Calculated properties

When Sb₄S₃Se₂Te in P3m1 (under uniaxial strain of +1.5% in the [1-100] direction) is calculated with r2SCAN+D3(BJ), the theoretical energy band gap is 0.44 eV. When Zr₅BSn₃ in P6₃/mcm (under uniaxial strain of +1% in the [1-100] direction) is calculated with r²SCAN, the theoretical energy band gap is 0.00 eV.